Task: estimate the DFT (r2SCAN) result for the (010) surface of Sc2S3 (C2/c) (21.7 Å film).
Answer: E<sub>vac</sub> − E<sub>CBM</sub> 4.39 eV